DFT results

formula	symmetry	case	method	work function [eV]
(110)-oriented Pt5PdZn4 surface	P4/mmm	thickness t = 7.9 Å	HISS	4.97
SrInP	-	(100) film, about 7 Å thick (on the ordered crystal's own axes), with Ba for the outermost Sr	PBEsol	3.34
(110)-oriented IrPdCuGa surface	F-43m	thickness t = 6.3 Å	HSE06	4.99
Ca2AlF8	-	(100)-oriented film, ~13 Å thick, indexed on the ordered crystal's axes	HSE06	8.67